GGA-PBEsol gives HgZn2SeTe2 [Imm2] (remark: without LO-TO splitting) a maximum zone-center phonon frequency (no LO-TO splitting) of 194 cm-1.

HSE06+D3(BJ) predicts that Al2 Ge1 [P6_3/mmc] (remark: without LO-TO splitting) has a maximum zone-center phonon frequency (no LO-TO splitting) of 437 cm-1.

r²SCAN predicts that ordered Hg0.6Cd0.4Se [R3m] (fixed Hg3Zn2Se5 cell) (remark: without LO-TO splitting) has a maximum zone-center phonon frequency (no LO-TO splitting) of 215 cm-1.

PET-OMAD-S (machine-learned potential) gives Ba2 Ca1 Se3 [P-3m1] (remark: without LO-TO splitting) a maximum zone-center phonon frequency (no LO-TO splitting) of 211 cm-1.